First-principles data

* extra O atom at an interstitial site near the amorphous HfO2/amorphous In2O3 interface, 6.9 Å into the amorphous In2O3 from interface 1, bonded to 2 O at charge +2, bonded to 4 In at charge -2: r²SCAN (remark: one site in one model; shallow levels aren't counted; its depth differs with its charge) stable charge with the Fermi level at the VBM of amorphous In2O3 2 e, stable charge with the Fermi level at the CBM of amorphous In2O3 -2 e